| compound | space group | case | functional | remark | result |
|---|---|---|---|---|---|
| delafossite ScAgO₂ | R-3m | (11-20)-oriented surface, 4.8 Å thin film | MGGAC | - | VBM depth below vacuum 4.87 eV |
| monoclinic EuNbO₄ | C2/c | Ti incorporated on the Eu sublattice, site fraction 1/4 | PBEsol | - | density of states within about 0.4 eV of the Fermi energy 0.841 states/eV per atom; electron spin polarization in an energy window around E_F 99.99 %; total spin magnetic moment of the cell 19 μB; highest spin magnetic moment among all atomic sites 6.263 μB |
| Y2Pd2In | - | (100) film, about 8 Å thick, with Ge for the outermost Pd | PBEsol | - | average nearest-neighbor distance 2.839 angstrom; vertical height h between the lowest and highest atoms 6.179 angstrom; distance from a substituent to the closest unsubstituted atom of the slab 2.754 angstrom |
| SrAgCuSi2 | I-4m2 | Zn substituting for Si, 1 in 10 | r2SCAN | - | a-axis lattice constant 4.319 angstrom; cell length c 10.15 angstrom; ⟨d_NN⟩ (dopant site, 5-fold coordination) 2.613 angstrom; change in average atomic volume 0.939 % |
| rhombohedral Mg₃CdZn₂S₆ | R3m | - | HSE06 | - | calculated max. energy gap near E_F 3.023 eV; calculated energy of the lowest unoccupied state relative to the highest occupied state 3.023 eV |
| tetragonal CaRuSn | P4/nmm | (100)-oriented surface, 13.5 Å thin film | LDA | - | vacuum work function 3.83 eV |
| cubic Ba₂SrCa | F-43m | (110)-oriented surface, 6.6 Å thin film | r2SCAN | - | surface energy per unit area 0.36 J m⁻² |
| orthorhombic Ca₂HfO₄ | Pbam | (100)-oriented surface, 11.4 Å thin film | HSE06 | - | surface energy per unit area 1.47 J m⁻² |
| rhombohedral RaSrS₂ | R-3m | P incorporated on the S sublattice, site fraction 1/14 | HSE06 | doubtful | calculated max. energy gap near E_F 1.201 eV |
| orthorhombic Ca₂SiTe₂Se₂ | Cmmm | - | r2SCAN | - | Debye temperature (elastic) 243.9 K |
| cubic Ba₂CdPoO₆ | Fm-3m | As incorporated on the Po sublattice, site fraction 1/4 | r2SCAN+rVV10 | - | energy of substitution -0.59 eV |
| rhombohedral CaZnAsH | R-3m | (11-20)-oriented surface, 10.2 Å thin film | PET-OMat-S (machine-learned potential) | - | surface energy per unit area 0.59 J m⁻² |
| tetragonal Pt₅Cu₄ | I4/mmm | - | PBEsol | - | lowest zone-center optical phonon frequency (negative if imaginary) 83.67 cm-1 |
| hexagonal NiSe | P6₃/m | (0001)-oriented surface, 5.6 Å thin film | GAM | - | vacuum work function 4.92 eV |
| CuNb₂O₆ | - | (100) slab, roughly 11 angstroms thick, using the ordered phase's crystallographic axes, outermost oxygen atoms replaced by selenium | HISS | - | calculated band gap 0.00 eV |
| orthorhombic Ca₃TaN₃ | Cmcm | neutral vacancy on the Ca sublattice (4-fold site), 28-atom supercell, referenced to the pure elements | r2SCAN | - | ΔE_f 4.41 eV |
| monoclinic Cs₂AgCoI₅Cl | Cm | - | HSE06 | - | average volume per atom 40.4 Å³/atom |
| rhombohedral Ta₅Ni₈ | R-3m | (10-11)-oriented surface, 8.1 Å thin film | r2SCAN | - | average nearest-neighbor distance 2.434 angstrom; distance between the top and bottom atomic planes of the slab 7.468 angstrom; smallest interatomic separation 2.264 angstrom |
| orthorhombic WTiMo₂Se₈ | Imm2 | neutral vacancy on the Mo sublattice, supercell size: 24 atoms | LDA | - | density of states within about 0.4 eV of the Fermi energy 0.511 states/eV per atom |
| Y2ScAlN4 | C2/m | (010) surface, 4.9 Å film | HSEsol | - | calculated lowest direct band-gap energy E_dir 1.351 eV |
| Mg6CrMnO8 | P4/mmm | neutral O vacancy (next to 4 Mg and 2 Mn), 32-atom cell, from the pure elements | HSE06 | doubtful: it includes the strain energy of another functional's geometry | ΔE_f 6.12 eV |
| orthorhombic W₃MoC₄ | Imm2 | (100)-oriented surface, 5.8 Å thin film | r2SCAN | - | density of states within about 0.2 eV of the Fermi energy 0.526 states/eV per atom |
| γ-Nb₄N₃ | I4/mmm | Ce incorporated on the Nb sublattice (4-fold site), with 25% cerium | r2SCAN+SOC | - | density of states within about 0.4 eV of the Fermi energy 0.797 states/eV per atom |
| triclinic CaMgP₂Te₃Se₃ | P1 | - | r2SCAN+D3(BJ) | doubtful | electron band mass 0.62 mₑ |